Computed values

## tetragonal Zn<sub>3</sub>CoAl<sub>8</sub>O<sub>16</sub> (zinc cobalt aluminum oxide) [P-4m2, #115]
r²SCAN+U results
bulk modulus K: 212 GPa

## orthorhombic Sr<sub>2</sub>Zn<sub>3</sub>Al intermetallic [Fmmm, #69]
r²SCAN results
reflectivity (450 nm): 36 %
reflectivity (550 nm): 64 %
reflectivity (633 nm): 77 %
reflectivity (650 nm): 79 %

## AgCuMnCl6 [P-31c]
r²SCAN+U results
local magnetic moment on Ag: -0.20 μ_B
local magnetic moment on Cu: -0.67 μ_B
local magnetic moment on Mn: 4.34 μ_B
local magnetic moment on Cl: -0.11 μ_B

## tetragonal LaPd<sub>9</sub>Sn<sub>2</sub> intermetallic [P4/mmm, #123]
r²SCAN results
DOS at the Fermi level (SOC included): 0.19 per eV per atom